Computed values

We ran PBEsol+D3 on In2Al9GeAs2Sb10 (space group Pm) (close pair) (remark: doubtful: it includes the strain energy of another functional's geometry) and found that its energy change ΔE on forming the pair from isolated defects is -0.033 eV.

We ran SG4 on v_{Mo}⁰ (14-fold site) in intermetallic Ti₂TaMo₆ (space group C2/m) (27-atom cell, from the pure elements) (remark: doubtful: it includes the strain energy of another functional's geometry) and found that its defect formation enthalpy ΔHf is 3.90 eV.

We ran PBEsol on the (0 0 1) facet of potassium sodium zinc selenide (KNaZnSe₂) (space group C2/c) (10.8 Å film) and found that its ionisation energy is 4.62 eV.

When the (1 1 0) facet of zircon-type gadolinium chromate(V) (5.1 Å film) is calculated with HSE06 (remark: doubtful), the electron affinity χ is 4.39 eV.